Simulation summary

Sr2RuRhSi2 in P-4m2, Ge substituting for Si, 25% Ge | rev-vdW-DF2 | electronic density of states near the Fermi level (within about 0.4 eV): 0.533 states/eV per atom